{"compound": "Ge2SSe", "space_group": "Pmn2_1", "system": "iodine-for-sulfur substitution, 1 in 8", "method": "LDA", "remark": "doubtful: it relaxed to a cell whose proportions differ from the given one's by over 8%", "substitution energy E_sub [eV]": 0.49}
{"compound": "(0 1 0) Ta2TiC3 surface", "space_group": "Immm", "system": "8.9 Å film", "method": "WC", "remark": "doubtful: it includes the strain energy of another functional's geometry", "surface energy per unit area [J/m²]": 1.79}
{"compound": "B2 AlRu", "space_group": "Pm-3m", "method": "rSCAN", "N(E) within ~0.4 eV of EF [states/eV per atom]": 0.713}
{"compound": "YScInN3", "system": "thin film exposing the (010) face, about 7 Å thick (on the ordered crystal's own axes)", "method": "SCAN", "calculated electronic band gap [eV]": 1.57}
{"compound": "Mn3Fe2Pt3Ni4", "space_group": "Pm", "method": "PBEsol", "remark": "not the ground state", "N(E) within ~0.4 eV of EF [states/eV per atom]": 1.348, "spin polarisation in the vicinity of the Fermi level [%]": 7.97, "largest on-site spin moment [μB]": 2.982}
{"compound": "Zn2TeSe", "space_group": "P-4m2", "method": "r²SCAN", "one-third of the trace of the high-frequency dielectric tensor": 7.199}
{"compound": "HfTiZr2O8", "space_group": "P-1", "method": "r²SCAN", "remark": "doubtful: it includes the strain energy of another functional's geometry", "energy relative to the composition-weighted average of HfZrO4 and TiZrO4 in their P21/c forms [meV atom⁻¹]": 6.367}
{"compound": "Ti2GeO6", "space_group": "C2", "method": "PBE+U", "energy relative to the composition-weighted average of GeO2 and TiO2 in their P3121 forms [meV atom⁻¹]": -6.568}
{"compound": "MgMnO3 ilmenite", "system": "gold-for-magnesium substitution, 1 in 8", "method": "PBEsol", "total spin magnetic moment of the cell [μB]": 0.999, "largest on-site spin moment [μB]": 2.658}
{"compound": "Sr4MoWCr2O12", "space_group": "I4/mmm", "method": "PET-OMat-S (machine-learned potential)", "remark": "not the ground state", "V/N [Å³/atom]": 12.8}
{"compound": "Y2Sc2AlInN6", "space_group": "C2", "method": "optB88-vdW", "calculated electronic band gap [eV]": 1.15}
{"compound": "GeC3Si4O16", "space_group": "C2", "method": "PBEsol", "calculated electronic band gap [eV]": 5.05}